{"formula": "W-Rh-Ir compound W₂RhIr₅", "sg": "Amm2", "xc": "r2SCAN meta-GGA", "absorption cross section per particle volume (C_abs/V) for a small sphere immersed in water, 400 to 700 nm [μm²/μm³]": 6.0, "absorption cross section per particle volume (C_abs/V) for a small sphere immersed in water, 700 to 1350 nm [μm²/μm³]": 3.5}
{"formula": "La4PtTe2S", "sg": "P2/m", "xc": "r2SCAN+rVV10", "N(E_F) [per eV per atom]": 0.58}